According to r2SCAN, a neutral vacant copper site (Va_{Cu}) (4-fold site) in La2AgCu3As4 (P-4m2, No. 115) (supercell size: 30 atoms, reference: pure elements) (remark: doubtful) has a formation energy E_f of -0.31 eV. According to HSE06, Rb2Li2PbO4(010) surface (C2/m, No. 12) (6.9 Å thin film) has a calculated energy gap of 2.12 eV. At the PBEsol level, LaYPt2(110) surface (Amm2, No. 38) (10.2 Å thin film) shows an average DOS within approximately ±0.2 eV of the Fermi level of 0.785 states/eV per atom. According to GAM, HoCd2 (P6/mmm, No. 191) has an average DOS within approximately ±0.2 eV of the Fermi level of 4.199 states/eV per atom, an avg. Fermi velocity vF of 0.859 10⁵ m/s, a degree of spin polarisation around EF of -84.81 % and a maximum atom-resolved spin moment of 3.326 μB. According to r2SCAN, UBi2O6 (P-3m1) has an average volume per atom of 13.9 Å^3/atom. According to HSE06, NiS2(100) surface (Pnnm, No. 58) (9.0 Å thin film) has an average DOS within approximately ±0.2 eV of the Fermi level of 0.582 states/eV per atom. At the HSE06 level, a lead-for-tin substitution (Pb_{Sn}) (site 1 of 2) in InSn3Te4 (P4/mmm, No. 123) (substituted fraction x = 1/12) shows an average DOS within approximately ±0.4 eV of the Fermi level of 0.204 states/eV per atom. According to PBEsol, WMo2CrN4 (P-6m2, No. 187) has a minimum optical phonon frequency ω_min at the Γ point (imaginary modes negative) of 113.1 cm-1. According to r2SCAN, LaFeIrSi2 (I-4m2, No. 119) has an average DOS within approximately ±0.4 eV of the Fermi level of 0.490 states/eV per atom. At the PBEsol level, a tellurium-for-phosphorus substitution (Te_{P}) in Mg2Sn2PAs3 (C2, No. 5) (substituted fraction x = 1/4) (remark: doubtful) shows an energy of substitution of 0.45 eV. According to r2SCAN, Li4SrAs2 (R-3m, No. 166) has a hole effective mass (harmonic mean over directions) of 0.389 m0. According to r2SCAN, Ti3AsSe3(0001) surface (P6_3/m, No. 176) (5.3 Å thin film) has an average nearest-neighbour interatomic distance of 2.468 Å, an extent of the slab's atomic coordinates along the surface normal of 4.405 Å and a smallest interatomic separation of 2.423 Å. At the HISS level, a (0001) film of Au8AgZn6 (about 11 Å thick (on the ordered crystal's own axes)) (remark: doubtful: the k-mesh, or the interpolation on it, may be too coarse) shows a work function of 4.68 eV. At the PET-MAD-S 1.6 (machine-learned potential) level, HfWSi2C4 (P3m1, No. 156) (remark: without LO-TO splitting) shows a highest phonon wavenumber at q = 0 (without LO–TO splitting) of 802 cm-1. According to r2SCAN, ordered CoGe0.2Si0.8(101) surface (P4/m, No. 83) (9.7 Å thin film) has a surface energy of 1.41 J m-2. According to MS-B86bl, a sheet of InAt3 (C2/m, No. 12) (number of layers: 1) has a valence band maximum below the vacuum level of 5.78 eV. According to PBEsol, Co2Cu5Al5 (P3m1) has a formation energy per atom of -0.08 eV per atom. According to r2SCAN, NiNbO4 (C2/m, No. 12) has a cell length a of 11.88 Å, a lattice constant b of 3.931 Å, a lattice parameter c of 6.414 Å, a mass density of 5.004 g cm⁻³, an average nearest-neighbour interatomic distance of 1.845 Å and a lattice parameter β (conventional cell) of 107.2 deg. According to r²SCAN+SOC, Si substituting for In (next to 4 N) in In4N3As (Cm) (1 in 16) has an average DOS within approximately ±0.4 eV of the Fermi level of 0.105 states/eV per atom. According to BLYP, a rhodium-for-strontium substitution (Rh_{Sr}) (10-fold site) in Sr3V2O8 (R-3m, No. 166) (substituted fraction x = 1/6) (remark: doubtful: differences from other cells or methods may come from unequal k-meshes, smearings or other settings) has a maximum atom-resolved spin moment of 2.273 μB. According to HSE06, a (110) film of CaSnO3 (~12 Å thick, indexed on the ordered crystal's axes, outermost Ca replaced by Sr) (remark: doubtful: the cells may differ in a second way, such as a distortion that only some of them made, so their differences needn't come from the stated change) has a calculated minimum vertical band gap of 3.547 eV. According to PBEsol, Zr2Ta4Mo2Si3Ge (C2, No. 5) has an average volume per atom of 16.3 Å^3/atom. At the WC level, a (0001) film of NiCu2Al2 (~10 Å thick, indexed on the ordered crystal's axes, outermost Al replaced by Mg) shows an average DOS within approximately ±0.2 eV of the Fermi level of 0.621 states/eV per atom. At the r²SCAN+D4 level, a sheet of InGa3TeSe3 (Cm, No. 8) (number of layers: 1) shows a formation energy per atom of -0.53 eV per atom.